Simulation summary

[r²SCAN] Ca3YRhO6 (R-3c), at 300 K: frequency at 50% cumulative lattice thermal conductivity = 82 1/cm, frequency at 90% cumulative lattice thermal conductivity = 263 1/cm
[r2SCAN+rVV10] Ga4Sb3As (P-43m, no. 215), T = 600 K: frequency at 50% cumulative lattice thermal conductivity = 41 1/cm, frequency at 90% cumulative lattice thermal conductivity = 94 1/cm